Simulation summary

| Compound | Symmetry | Case | Functional | Remark | Result |
|---|---|---|---|---|---|
| N2OSi2 | #36 | point defect Ni_Si, M_tot = 3 μ_B at q = -1, M_tot = 2 μ_B at q = -2 | HSE06 hybrid DFT | from an extrapolated curve; such barriers missed their lab check, and real ones can be far lower | classical e⁻ capture barrier (CCD curve crossing, q_initial = -1) 1.66 eV |
| low quartz (O2Si) | - | H_i-Al_Si complex, M_tot = 1 μ_B at q = +1, M_tot = 0 μ_B at q = 0 | r2SCAN meta-GGA | one charge would lose its carrier to a band; depends on the cell's size; such barriers missed their lab check, and real ones can be far lower | classical activation energy for hole capture at charge 0, from the CC diagram 0.20 eV |
| wurtzite OZn | #186 | V_Zn-Ga_Zn complex, M_tot = 1 μ_B at q = 0, M_tot = 0 μ_B at q = -1 | HSE06 hybrid DFT | from an extrapolated curve; such barriers missed their lab check, and real ones can be far lower | classical activation energy for hole capture at charge -1, from the CC diagram 0.05 eV |
| ordered Hf0.5Zr0.5O2 | #7 | point defect S_O, at an O site coordinated by 2 Hf and 1 Zr (mean distance 2.11 Å), magnetic moment 0 μB in charge state +4 and 1 μB in charge state +3, metastable configuration in charge state +4 | r2SCAN meta-GGA | it has rearranged away from the named sites; one charge is never the lowest (negative U); the host also self-traps holes; such barriers missed their lab check, and real ones can be far lower | classical activation energy for hole capture at charge +3, from the CC diagram 0.15 eV |